Calculated properties

bare Cu(111), reaction CoCp(CO)2 → Co(C5H5)(CO)* + CO* (CoCp(CO)2 = dicarbonyl(cyclopentadienyl)cobalt) at a full inhibitor layer of acetic acid (bound by AcOH → C2H3O2* + ½ H2; 6.7 per nm²), less one molecule per cell,, 1.48 nm² cell | r2SCAN+rVV10 (remark: the inhibitors move aside, over an unknown barrier) | net Bader charge of the reacting Co atom at the TS: 0.90 e | net Bader charge of the reacting C atom at the TS: 0.88 e
methylated amorphous SiO2 (a model of SiOCH), with 2.8 Si-CH3 and 1.4 OH per nm², carrying the product of O-H* + CoCp2 → O-Co(C5H5)* + CpH, reaction Co(C5H5)* + H2 → CoH* + CpH, A = 1.45 nm² per cell | r2SCAN+rVV10 (remark: one patch of a glass that a learned potential made; the precursor's own reaction is doubtful; the slab may have a lower form) | net Bader charge of the reacting Co atom at the TS: 0.89 e
Co(0001) (clean surface), reaction CoCp2 → C10H9Co* + H* (by C-H scission; CoCp2 = bis(cyclopentadienyl)cobalt) at a full inhibitor layer of butanethiol (bound by BuSH → C4H9S* + ½ H2; 6.1 per nm²), less one molecule per cell,, A = 1.47 nm² per cell | r2SCAN+rVV10 (remark: an unconfirmed saddle) | net Bader charge of the reacting Co atom at the TS: 0.09 e | net Bader charge of the reacting C atom at the TS: -0.30 e | net Bader charge of the reacting H atom at the TS: -0.08 e
wurtzite-structure (B4) CoO(0001) with 5.7 bridging OH per nm², standing in for the native oxide of cobalt, reaction HfCp(NMe2)3 → Hf(C5H5)(NMe2)2* + NMe2* (HfCp(NMe2)3 = (cyclopentadienyl)tris(dimethylamido)hafnium), A = 1.40 nm² per cell | r2SCAN+rVV10 | net Bader charge of the reacting Co atom at the TS: 1.23 e | net Bader charge of the reacting O atom at the TS: -1.30 e | net Bader charge of the reacting Hf atom at the TS: 2.51 e | net Bader charge of the reacting N atom at the TS: -1.14 e
clean TiN (100) facet, reaction Co(CO)3(NO) → Co(CO)3* + NO*, A = 1.16 nm² per cell | r2SCAN+rVV10 (remark: the saddle may be that of another motion) | net Bader charge of the reacting Co atom at the TS: 0.44 e | net Bader charge of the reacting N atom at the TS: -0.23 e
Ru(0001) (clean surface), reaction Co(CO)3(NO) → Co(CO)2(NO)* + CO*, A = 1.01 nm² per cell | r2SCAN+rVV10 (remark: the saddle may be that of another motion) | net Bader charge of the reacting Co atom at the TS: 0.65 e | net Bader charge of the reacting C atom at the TS: 0.74 e
CoSi2(111) (bare, Si-Co-Si termination), reaction Ru(tmm)(CO)3 → Ru(tmm)(CO)2* + CO* (Ru(tmm)(CO)3 = tricarbonyl(trimethylenemethane)ruthenium) at a full inhibitor layer of (dimethylamino)trimethylsilane (bound by SiMe3(NMe2) → SiC5H14N* + H*; 2.7 per nm²), less one molecule per cell,, A = 1.10 nm² per cell | r2SCAN+rVV10 | net Bader charge of the reacting Co atom at the TS: -0.99 e | net Bader charge of the reacting Ru atom at the TS: 0.46 e | net Bader charge of the reacting C atom at the TS: 0.39 e